Simulation summary

Within r2SCAN, the fcc copper (111) junction containing 12 silicon atoms per square nanometre at the interface (listed from the bottom up, close-packed rows parallel, the two leads twinned) (remark: an idealized interface; a lower structure may exist) is found to have a silicon net Bader charge per unit area of 1.0 e/nm².